| Formula | Case | Functional | Remark | Result |
|---|---|---|---|---|
| hydroxylated α-cristobalite SiO2(101) with 4.9 single silanols per nm² | reaction O-Cu(hfac)* + N2H4 → O-Cu(NHNH2)* + Hhfac (co-reactant's ligand exchange; following O-H* + Cu(hfac)2 → O-Cu(hfac)* + Hhfac; the grafted Cu is bonded to one O of the surface), lateral cell area of 1.63 nm² | transition-state theory on rev-vdW-DF2//r2SCAN+rVV10 | r2SCAN+rVV10 missed its lab check on barriers; the products lie above the transition state | log10 of the number of barrier crossings per second per free site from the gas at 1 Torr, 300 °C 3.3; log10 of the number of barrier crossings per second per free site from the gas at 1 Torr, 400 °C 3.1; log10 k (s⁻¹) for barrier crossing from the adsorbed state, 100 °C -1.4; log10 k (s⁻¹) for barrier crossing from the adsorbed state, 200 °C 1.7; log10 k (s⁻¹) for barrier crossing from the adsorbed state, 300 °C 3.8; log10 k (s⁻¹) for barrier crossing from the adsorbed state, 400 °C 5.2 |
| H/Ge(110) | reaction GaCH3(g) + H* → GaH(CH3)* (insertion in a surface bond) at a surface Ge atom, lateral cell area of 1.36 nm² | transition-state theory on RPBE//r2SCAN+rVV10 | not checked against measurements | log10 of the number of barrier crossings per second per free site from the gas at 1 Torr, 300 °C -3.0; log10 of the number of barrier crossings per second per free site from the gas at 1 Torr, 400 °C -2.2; log10 of the number of barrier crossings per second per free site from the gas at 1 Torr, 500 °C -1.6 |